Simulation summary

Within rev-vdW-DF2, an ordered monolayer of the amine C6H7N (R-NH2 → RNH2*, R = phenyl) on bare Cu(100) (5.26 molecules per nm², 2 per cell) (remark: this kind of calculation missed its lab check; such tilts were far too large; not every molecule is bonded to the surface) is found to have a mean tilt of the tails from the surface normal of 68.5 degrees.